Calculated properties

According to r²SCAN+rVV10, a freestanding (111)-oriented HfO2 thin film 5 cation layers thick, cut from the ferroelectric orthorhombic Pca2_1 phase (c-axis polarization, substitution of 2 F for one O on both sides of the slab (2 per side, cell area 45 Å²)) (remark: not checked against measurements) has a change from the bulk in the spacing between cation layers 1 and 2 (counted from the polarization's positive face) of 2.4 % and a change from the bulk in the spacing between cation layers 2 and 3 (counted from the polarization's positive face) of 1.3 %.
According to r²SCAN+rVV10, an unsupported 8-cation-layer Hf0.5Zr0.5O2 (100) slab cleaved from the tetragonal P42/nmc phase (3.6 x 3.6 x 5.2 Å reference cell for hkl, interleaved Hf and Zr planes, top and bottom surfaces each with 3 HCl adsorbed per 37 Å² cell) (remark: not checked against measurements) has a change from the bulk in the spacing between cation layers 1 and 2 (counted from the surface, mean of both faces) of -11.4 %, a change from the bulk in the spacing between cation layers 2 and 3 (counted from the surface, mean of both faces) of 7.0 %, a change from the bulk in the spacing between cation layers 3 and 4 (counted from the surface, mean of both faces) of -2.0 % and a change from the bulk in the spacing between cation layers 4 and 5 (counted from the surface, mean of both faces) of 1.3 %.